Computed values

## rhombohedral LiLaTeF2 (R-3m, no. 166)
HSE06 hybrid DFT results
formation energy: -2.98 eV per atom

## monoclinic CdAs2P2 (P2_1/c, no. 14)
HSE06 hybrid DFT results
calculated band gap: 0.51 eV

## tetragonal RbYbLuF6 (I4mm, no. 107)
r2SCAN meta-GGA results
remark: the magnetic order is undecided
maximum magnetic moment on an individual atom: 0.15 μ_B
spontaneous magnetization: 0.01 T
energy of the lowest non-ferromagnetic order relative to the ferromagnetic state: 2 meV per magnetic atom

## VO (Cmcm)
r2SCAN meta-GGA results
formation energy: -2.22 eV per atom
measured: VO (cubic, Fm-3m): formation enthalpy -432 kJ/mol

## CaPb3 (Pm-3m)
r2SCAN meta-GGA results
theoretical density: 9.26 g cm⁻³
cohesive energy per atom: 3.04 eV per atom
DOS(EF): 0.26 per eV per atom

## Lu2MgSe4 (Cmmm)
r2SCAN meta-GGA results
bulk modulus B: 63 GPa

## orthorhombic Sc3V2F15 (Pmm2, no. 25)
r2SCAN+U results
calculated band gap: 1.80 eV

## orthorhombic BaCu2Pd4O8 (Cmmm, no. 65)
r2SCAN meta-GGA results
formation energy: -0.94 eV per atom

## tetragonal VPt2Zn (I4/mmm, no. 139)
r2SCAN meta-GGA results
maximum magnetic moment on an individual atom: 1.82 μ_B
spontaneous magnetization: 0.00 T
abs((N_↑ − N_↓)/(N_↑ + N_↓)) at EF: 0.0 %
energy of the lowest non-ferromagnetic order relative to the ferromagnetic state: -18.1 meV per magnetic atom

## trigonal Cs2PbF6 (P-3m1, no. 164)
derived from G0W0@HSE06 results
one-shot GW bandgap correction ΔEg on top of HSE06: 2.23 eV

## LiTiCl3 (F222)
r2SCAN+U+rVV10 results
mean atomic volume: 20.4 Å^3/atom

## monoclinic LiLa2RhO6 (P2_1/c, no. 14)
r2SCAN meta-GGA results
maximum magnetic moment on an individual atom: 0.90 μ_B
spontaneous magnetization: 0.19 T
abs((N_↑ − N_↓)/(N_↑ + N_↓)) at EF: 100 %
energy of the lowest non-ferromagnetic order relative to the ferromagnetic state: 11 meV per magnetic atom

## trigonal NiHfS2 (P3m1, no. 156)
DFT (PBEsol) results
theoretical density: 7.68 g cm⁻³
DOS(EF): 0.05 per eV per atom

## ellisite (Tl3AsS3)
r2SCANh results
total magnetic moment per atom: 0.00 Bohr magnetons per atom

## rhombohedral KLa3P2S2 (R-3m, no. 166)
r2SCAN+rVV10 results
total magnetic moment per atom: 0.00 Bohr magnetons per atom

## monoclinic NiMnSe2 (C2, no. 5)
r2SCAN meta-GGA results
maximum magnetic moment on an individual atom: 4.16 μ_B
spontaneous magnetization: 0.40 T
energy of the lowest non-ferromagnetic order relative to the ferromagnetic state: 39.1 meV per magnetic atom

## monoclinic BaFeTeO6 (C2, no. 5), bands: r2scan
r2SCAN meta-GGA results
W (frontier d-orbital bandwidth): 2.78 eV
maximum hopping amplitude t_max of the frontier d bands: 0.110 eV
variation in orbital energy among the frontier d orbitals: 2.22 eV

## EuZnBi2 (I4/mmm)
r2SCAN+rVV10 results
bulk modulus B: 43 GPa

## monoclinic Hf2SnO6 (P2_1/c, no. 14)
r2SCAN meta-GGA results
calculated Eg^dir: 4.02 eV

## orthorhombic LiSr3Fe2N3 (Cccm, no. 66)
r2SCAN meta-GGA results
mean atomic volume: 17.9 Å^3/atom

## 2H-LiTaS2 (P63/mmc)
r2SCAN meta-GGA results
bulk modulus B: 92 GPa

## monoclinic Ba3ReO2N3 (C2/m, no. 12)
HSE06 hybrid DFT results
calculated Eg^dir: 3.17 eV

## tetragonal Ta2Co5Ir (P4/mmm, no. 123)
r2SCAN meta-GGA results
formation energy: -0.19 eV per atom

## cubic SrPuF6 (Fm-3m, no. 225)
r2SCAN meta-GGA results
calculated Eg^dir: 1.26 eV